Simulation summary

Calculations on BaAu4Al4 (space group I4/m, tetragonal) with DFT-r2SCAN yield a real part of the dielectric function at 633 nm of -1.7 and an imaginary part of the dielectric function at 633 nm of 30.
Calculations on Ba2EuReO6 (space group I4/m) with DFT-r2SCAN yield a σ_abs/V for a small spherical nanoparticle in water at λ = 400–700 nm of 0.16 μm²/μm³ and a σ_abs/V for a small spherical nanoparticle in water at λ = 700–1350 nm of 16 μm²/μm³.
With DFT-r2SCAN, we obtain for PdAg5 (space group Cmmm) a NN Ag–Ag separation of 2.85 Å and a shortest Pd–Ag bond length of 2.85 Å.
With r2SCAN+rVV10, we obtain for KNp2S4 (space group P2/m) a Np-6d N(EF) per eV per Np atom of 0.057, a Np-5f N(EF) per eV per Np atom of 0.52 and a S-3p N(EF) per eV per S atom of 0.043.
With DFT-r2SCAN, we obtain for ordered Zr2In0.5Ga0.5 (space group P4/mcc, tetragonal) a real part of the dielectric function at 633 nm of 0.79 and an imaginary part of the dielectric function at 633 nm of 16.
With DFT-HSE06, we obtain for In2Se2S (space group I41md) a computed Eg (direct) of 2.35 eV and a computed band gap including spin-orbit coupling of 2.29 eV.
With r2SCAN+rVV10, we obtain for La4SiPSe2 (space group P2/m, monoclinic) a D(EF) of 0.27 per eV per atom.
With r2SCAN+rVV10, we obtain for Na2HgGeS4 (space group I-4, tetragonal) a Bader volume averaged over Na sites of 10.5 Å^3, a Bader volume averaged over Hg sites of 24.9 Å^3, a Bader volume averaged over Ge sites of 13.0 Å^3 and a Bader volume averaged over S sites of 34.2 Å^3.
Calculations on C13H15Cl4NO4 (space group P21) with r2SCAN+rVV10 yield an electron effective mass along b of 4.5 m0.
With DFT-r2SCAN, we obtain for Y3NiPt2Zn3 (space group P-62m, hexagonal) an imaginary dielectric function ε2 (interband only) at 3 eV of 12 and an imaginary dielectric function ε2 (interband only) at 5 eV of 6.2.
With DFT-r2SCAN, we obtain for Pt8Zn2Al (space group C2/m, monoclinic) a bare plasma frequency ωpl of 3.45 eV, a square root of the mean-square Fermi velocity of 2.90 ×10⁵ m/s, a ρλ of 15.3 ×10⁻¹⁶ Ω m², a ħω_p,min of 3.24 eV, a maximum plasma energy ħω_p of 3.72 eV and a ρ × λ (best axis) of 13.5 ×10⁻¹⁶ Ω m².
Calculations on Ca2Zn3Ga2 (space group C2/m, monoclinic) with DFT-r2SCAN yield a Ca-3d N(EF) per eV per Ca atom of 0.52, a Zn-3d N(EF) per eV per Zn atom of 0.011, a Ga-4s N(EF) per eV per Ga atom of 0.047 and a Ga-4p N(EF) per eV per Ga atom of 0.49.
With DFT-r2SCAN, we obtain for Pt6Cu5In (space group P2/m, monoclinic) a resistivity–mean free path product along the worst axis of 10.8 ×10⁻¹⁶ Ω m².
With r2SCAN+U, we obtain for NiP2TeO8 (space group P-1, triclinic) an electric field gradient (EFG) Vzz at nickel nuclei of -9.38 ×10²¹ V/m², a ηQ(Ni) of 0.18, a size of the Ni NMR quadrupolar coupling CQ of 36.7 MHz, a position of the highest-frequency peak in the nickel NQR spectrum of 18.5 MHz, an electric field gradient (EFG) Vzz at tellurium nuclei of -39.0 ×10²¹ V/m² and a ηQ(Te) of 0.14.
Calculations on MgIr2Si (space group Fm-3m, cubic) with DFT-r2SCAN yield a 5d-projected electron count per Ir site in the occupied bands of 8.3, an occupied Ir 5d band center relative to the Fermi level of -4.19 eV, a 3p-projected electron count per Si site in the occupied bands of 3.0 and an occupied Si 3p band center relative to the Fermi level of -6.17 eV.
Calculations on V4SbTe8 (space group F-43m, cubic) with r2SCAN+rVV10 yield a relative change in magnetic moment per unit volumetric strain, (dM/M)/(dV/V) of 0.44 and a hydrostatic bulk modulus of 46.1 GPa.